crystal & system & functional & remark & result \\
\hline
Al2O3 on the In-terminated InP(001) surface & P atom (bonded to 1 P at 2.16 Å and 3 In at 2.48 to 2.70 Å; bonded to the added P; 2.4 Å into the InP from the interface) at P on In's site (charge +2; 0.4 Å into the InP from the interface) in a stack & r2SCAN ΔSCF on HSE06 geometries & atoms' shifts narrowly missed their lab check; one small model of the interface; includes a wider rearrangement of the stack; atoms move off their sites & P 2p XPS chemical shift relative to the average binding energy inside defect-free InP 1.18 eV \\
reaction Ru(acac)2(CO)2* + H* → Ru(acac)(CO)2* + Hacac* on Al-terminated RuAl(100) precovered with 11.2 H per nm² & 1.61 nm² cell, Hacac: acetylacetone (enol), acac: acetylacetonate & optB88-vdW//rev-vdW-DF2 & the same calculation in rev-vdW-DF2 missed its lab check on clean surfaces' barriers; the barrier may be too low, as DFT didn't follow the whole path; DFT didn't follow the whole path & E_act vs. separately adsorbed reactants 2.36 eV \\